First-principles data

compound, space group, system, theory, remark, result
CaNiCoF₆, "P4₂nm, tetragonal", "(110) surface plane, outermost layer 2 F, subsurface F", r2SCAN+U, -, local magnetic moment of the topmost Ni atoms 1.72 μ_B; local magnetic moment of the topmost Co atoms 2.58 μ_B
Sr₂PdIrO₆, "C2/m, monoclinic", "(100) surface plane, outermost layer Sr, subsurface O", r2SCAN, -, local magnetic moment of the topmost O atoms 0.42 μ_B; local magnetic moment of the topmost Ir atoms 0.99 μ_B
Ag6MnF12, R-3, "(10-11) surface, ending in F over Ag, F and Ag", r2SCAN, -, local magnetic moment of the topmost Mn atoms 2.47 μ_B
BaMn₂Si₂O₇, "C2/c, monoclinic", "(110) surface plane, outermost layer O, subsurface O and O", r2SCAN+U, -, local magnetic moment of the topmost Mn atoms 3.97 μ_B
Mn(OH)Cl, "Pnma, orthorhombic", "(101) surface plane, outermost layer Cl, subsurface Cl", r2SCAN+U+rVV10, -, local magnetic moment of the topmost Mn atoms 4.19 μ_B
Co₅Ga₆, "Immm, orthorhombic", "(101) surface plane, outermost layer a half-occupied layer of Co, subsurface 2 Ga", r2SCAN, -, local magnetic moment of the topmost Co atoms 1.80 μ_B
Y2CoC, Immm, "(105) surface, ending in half a plane of Y over half a plane of CoC, half a plane of Y and Y", r2SCAN+rVV10, -, local magnetic moment of the topmost Co atoms 0.49 μ_B
BaCrSeO₆, "C2, monoclinic", "(101̄) surface plane, outermost layer O, subsurface BaCrSeO₃", r2SCAN, -, local magnetic moment of the topmost Cr atoms 0.76 μ_B
Tb₃MnB₇, "Cmcm, orthorhombic", "(100) surface plane, outermost layer Tb₃MnB₇, subsurface Tb₃MnB₇", r2SCAN, 4f moments left out, local magnetic moment of the topmost Mn atoms 2.97 μ_B
Hf₂VFe₃, "R3̄m, rhombohedral", "(101̄1) surface plane, outermost layer a half-occupied layer of Fe, subsurface Hf", r2SCAN, -, local magnetic moment of the topmost Fe atoms 2.54 μ_B; local magnetic moment of the topmost Hf atoms 0.40 μ_B; local magnetic moment of the topmost V atoms 1.46 μ_B
NiPd₂, "I4/mmm, tetragonal", "(101) surface plane, outermost layer a half-occupied layer of Ni, subsurface Pd", r2SCAN, -, local magnetic moment of the topmost Ni atoms 1.19 μ_B; local magnetic moment of the topmost Pd atoms 0.32 μ_B
C₂H₁₀F₁₀N₂Np₂, "C2/c, monoclinic", "(110) surface plane, outermost layer a half-occupied layer of F, subsurface F", r2SCAN+rVV10, -, local magnetic moment of the topmost Np atoms 2.46 μ_B
BiCo2BP2O10, P21/m, "(011) surface, ending in O over O, O and P", r2SCAN+U, -, local magnetic moment of the topmost Co atoms 2.54 μ_B
MgNi₂O₃(O₂), "Cmcm, orthorhombic", "(001) surface plane, outermost layer O, subsurface Ni", r2SCAN, -, local magnetic moment of the topmost Ni atoms 1.68 μ_B; local magnetic moment of the topmost O atoms 0.34 μ_B
Gd₂Ti₄O₁₁, "C2/c, monoclinic", "(100) surface plane, outermost layer O, subsurface Gd", r2SCAN, -, local magnetic moment of the topmost Gd atoms 6.81 μ_B
EuAuSb, "P6₃/mmc, hexagonal", "(0001) surface plane, outermost layer a half-occupied layer of Eu, subsurface AuSb", r2SCAN+rVV10, -, local magnetic moment of the topmost Eu atoms 6.93 μ_B